Simulation summary

When orthorhombic Ga2GeMgN4 [Pmm2, No. 25] is calculated with PBEsol, the electron effective mass m* is 0.18 m0. When hexagonal HfLiNO [P-6m2, No. 187] is calculated with HSE06, the calculated lowest direct bandgap is 2.816 eV.